Calculated properties

orthorhombic HfO2 [Pca21], Ta_{Hf}–Zr_{Hf} complex, charge -1, spin 1, about C1 symmetry, nucleus: Zr with 7 O at 2.06 to 2.32 Å, part of the defect, 3.34 Å from the atom with the most spin
functional: r²SCAN on HSE06 geometries
remark: not checked against measurements; the electron may be partly the host's own
⁹¹Zr quadrupole coupling constant CQ: 17.4 MHz